Computed values

Formula & Symmetry & Theory & Result \\
\hline
triclinic C$_6$H$_{14}$F$_4$N$_2$O$_2$Zr & P$\bar{1}$ & r2SCAN + SOC & valence spin splitting 0.00 meV; valence spin splitting coefficient α 0.00 eV Å; conduction spin splitting 0.00 meV; conduction spin splitting coefficient α 0.00 eV Å \\
monoclinic barium copper vanadium sulfide (Ba$_2$Cu$_3$VS$_6$) & C2/c & r2SCAN + SOC & valence spin splitting 0.00 meV; valence spin splitting coefficient α 0.00 eV Å; conduction spin splitting 0.00 meV; conduction spin splitting coefficient α 0.00 eV Å \\
rhombohedral thallium yttrium chloride (TlYCl$_6$) & R$\bar{3}$ & r2SCAN + SOC & valence spin splitting 0.00 meV; valence spin splitting coefficient α 0.00 eV Å; conduction spin splitting 0.00 meV; conduction spin splitting coefficient α 0.00 eV Å \\
C13H7Cl3O2 & P-1 & r2SCAN + SOC & valence spin splitting 0.00 meV; valence spin splitting coefficient α 0.00 eV Å; conduction spin splitting 0.00 meV; conduction spin splitting coefficient α 0.00 eV Å \\
trigonal AcO$_8$P$_2$Sc & P$\bar{3}$m1 & r2SCAN + SOC & valence spin splitting 0.00 meV; valence spin splitting coefficient α 0.00 eV Å; conduction spin splitting 0.00 meV; conduction spin splitting coefficient α 0.00 eV Å \\
hexagonal sodium beryllium sulfide (Na$_6$BeS$_4$) & P6$_3$mc & r2SCAN + SOC & valence spin splitting 0.00 meV; conduction spin splitting 0.00 meV \\
monoclinic AlHSSe & Cm & r2SCAN + SOC & valence spin splitting 0.00 meV; valence spin splitting coefficient α 0.06 eV Å; conduction spin splitting 9 meV \\
triclinic C$_{24}$H$_{22}$K$_2$O$_{12}$P$_4$ & P$\bar{1}$ & r2SCAN + SOC & valence spin splitting 0.00 meV; valence spin splitting coefficient α 0.00 eV Å; conduction spin splitting 0.00 meV; conduction spin splitting coefficient α 0.00 eV Å \\
monoclinic lithium cerium sulfide (Li$_2$CeS$_3$) & C2/m & r2SCAN + SOC & valence spin splitting 0.00 meV; valence spin splitting coefficient α 0.00 eV Å; conduction spin splitting 0.00 meV; conduction spin splitting coefficient α 0.00 eV Å \\
tetragonal calcium silver fluoride (CaAg$_2$F$_{12}$) & P$\bar{4}$m2 & r2SCAN + SOC & valence spin splitting 0.00 meV; conduction spin splitting 0.00 meV \\
orthorhombic FO$_2$V & Pnma & r2SCAN + SOC & valence spin splitting 0.00 meV; valence spin splitting coefficient α 0.00 eV Å; conduction spin splitting 0.00 meV; conduction spin splitting coefficient α 0.00 eV Å \\
monoclinic CsGeRbSe$_3$ & C2/m & r2SCAN + SOC & valence spin splitting 0.00 meV; valence spin splitting coefficient α 0.00 eV Å; conduction spin splitting 0.00 meV; conduction spin splitting coefficient α 0.00 eV Å \\
triclinic zinc vanadium oxide (Zn$_2$V$_2$O$_7$) & P$\bar{1}$ & r2SCAN + SOC & valence spin splitting 0.00 meV; valence spin splitting coefficient α 0.00 eV Å; conduction spin splitting 0.00 meV; conduction spin splitting coefficient α 0.00 eV Å \\
CsHSeO3 & P-1 & r2SCAN + SOC & valence spin splitting 0.00 meV; valence spin splitting coefficient α 0.00 eV Å; conduction spin splitting 0.00 meV; conduction spin splitting coefficient α 0.00 eV Å \\
orthorhombic lanthanum fluoride (LaF$_3$) & Pmmn & r2SCAN + SOC & valence spin splitting 0.00 meV; valence spin splitting coefficient α 0.00 eV Å; conduction spin splitting 0.00 meV; conduction spin splitting coefficient α 0.00 eV Å \\
orthorhombic sodium silver hydride (Na$_3$AgH$_4$) & Pmn2$_1$ & r2SCAN + SOC & valence spin splitting 0.00 meV; conduction spin splitting 16 meV \\
KS2AtO8 & C2/m & r2SCAN + SOC & valence spin splitting 0.00 meV; valence spin splitting coefficient α 0.00 eV Å; conduction spin splitting 0.00 meV; conduction spin splitting coefficient α 0.00 eV Å \\
triclinic C$_{11}$H$_{12}$AgBrN$_2$ & P$\bar{1}$ & r2SCAN + SOC & valence spin splitting 0.00 meV; valence spin splitting coefficient α 0.00 eV Å; conduction spin splitting 0.00 meV; conduction spin splitting coefficient α 0.00 eV Å \\
orthorhombic BrI$_2$K$_5$O & Immm & r2SCAN + SOC & valence spin splitting 0.00 meV; valence spin splitting coefficient α 0.00 eV Å; conduction spin splitting 0.00 meV; conduction spin splitting coefficient α 0.00 eV Å \\
triclinic C$_{23}$H$_{14}$O & P$\bar{1}$ & r2SCAN + SOC & valence spin splitting 0.00 meV; valence spin splitting coefficient α 0.00 eV Å; conduction spin splitting 0.00 meV; conduction spin splitting coefficient α 0.00 eV Å \\
cubic Cl$_6$Cs$_2$GeHg & Fm$\bar{3}$m & r2SCAN + SOC & valence spin splitting 0.00 meV; valence spin splitting coefficient α 0.00 eV Å; conduction spin splitting 0.00 meV; conduction spin splitting coefficient α 0.00 eV Å \\
rhombohedral Cs$_2$K$_2$HgBi$_2$ intermetallic & R$\bar{3}$m & r2SCAN + SOC & valence spin splitting 0.00 meV; valence spin splitting coefficient α 0.00 eV Å; conduction spin splitting 0.00 meV; conduction spin splitting coefficient α 0.00 eV Å \\
monoclinic thallium rhodium fluoride (TlRhF$_4$) & C2/c & r2SCAN + SOC & valence spin splitting 0.00 meV; valence spin splitting coefficient α 0.00 eV Å; conduction spin splitting 0.00 meV; conduction spin splitting coefficient α 0.00 eV Å \\
monoclinic silver copper oxide (AgCuO$_2$) & P2$_1$/c & r2SCAN + SOC & valence spin splitting 0.00 meV; valence spin splitting coefficient α 0.00 eV Å; conduction spin splitting 0.00 meV; conduction spin splitting coefficient α 0.00 eV Å \\
tetragonal CaCu$_2$GeS$_4$ & I$\bar{4}$2m & r2SCAN + SOC & valence spin splitting 10 meV; valence spin splitting coefficient α 0.17 eV Å; conduction spin splitting 0.00 meV \\
orthorhombic cesium tin iodide (CsSnI$_3$) & Pnma & r2SCAN + SOC & valence spin splitting 0.00 meV; valence spin splitting coefficient α 0.00 eV Å; conduction spin splitting 0.00 meV; conduction spin splitting coefficient α 0.00 eV Å \\
orthorhombic ordered Cs$_{0.75}$Rb$_{0.25}$Au & Pmmm & r2SCAN + SOC & valence spin splitting 0.00 meV; valence spin splitting coefficient α 0.00 eV Å; conduction spin splitting 0.00 meV; conduction spin splitting coefficient α 0.00 eV Å \\
tetragonal radium mercury bromide (RaHgBr$_4$) & I4$_1$/amd & r2SCAN + SOC & valence spin splitting 0.00 meV; valence spin splitting coefficient α 0.00 eV Å; conduction spin splitting 0.00 meV; conduction spin splitting coefficient α 0.00 eV Å \\
triclinic C$_{14}$H$_{13}$N$_3$O$_4$S & P$\bar{1}$ & r2SCAN + SOC & valence spin splitting 0.00 meV; valence spin splitting coefficient α 0.00 eV Å; conduction spin splitting 0.00 meV; conduction spin splitting coefficient α 0.00 eV Å \\
rhombohedral barium titanium fluoride (BaTiF$_6$) & R$\bar{3}$m & r2SCAN + SOC & valence spin splitting 0.00 meV; valence spin splitting coefficient α 0.00 eV Å; conduction spin splitting 0.00 meV; conduction spin splitting coefficient α 0.00 eV Å \\
monoclinic C$_7$H$_5$ClN$_4$O & P2$_1$/c & r2SCAN + SOC & valence spin splitting 0.00 meV; valence spin splitting coefficient α 0.00 eV Å; conduction spin splitting 0.00 meV; conduction spin splitting coefficient α 0.00 eV Å \\
orthorhombic calcium zinc oxide (Ca$_2$ZnO$_3$) & Immm & r2SCAN + SOC & valence spin splitting 0.00 meV; valence spin splitting coefficient α 0.00 eV Å; conduction spin splitting 0.00 meV; conduction spin splitting coefficient α 0.00 eV Å \\